Task: estimate the rev-vdW-DF2 result for Ti(C2H5)F3 adsorbed on Al-terminated Al3Ti(110).
Answer: C-C bond length within the adsorbate 1.54 Å and longest Ti-F bond length within the adsorbate 2.02 Å

Q: What does rev-vdW-DF2 give for CH3CH2CH2CH3 adsorbed on Al-terminated γ-TiAl(110)?
A: The C-C bond length within the adsorbate is 1.53 Å.

Q: What does rev-vdW-DF2 give for AlH(Me-amd)* on Al–Rh-terminated RhAl(110) (Me-amd: N,N'-dimethylacetamidinate)?
A: The C-C bond length within the adsorbate is 1.49 Å and the Al-H bond length within the adsorbate is 1.99 Å.

Q: What does rev-vdW-DF2 give for Sc(C2H5)I2(ads) on Al3Sc(111) with Al/Sc termination?
A: The C-C bond length within the adsorbate is 1.53 Å and the longest Sc-I bond length within the adsorbate is 2.94 Å.

Task: estimate the rev-vdW-DF2 result for Co(CH3NC(CH3)NCH2) adsorbed on Co/Si-terminated CoSi(100).
Answer: C-C bond length within the adsorbate 1.49 Å